crystal & space group & theory & wavenumber of the most intense infrared band [cm^-1] & intensity of the strongest infrared line [km/mol] & IR intensity summed over all modes [km/mol] & highest LO frequency of the IR-active modes [cm^-1] \\
\hline
christelite (Cu2Zn3(SO4)2(OH)6·4H2O) & - & r2SCAN and HSE06 & 3271 & 5737 & 28965 & 3764 \\
Rb3VF6 & C2/m & r2SCAN+U and HSE06 & 477 & 540 & 2109 & 562 \\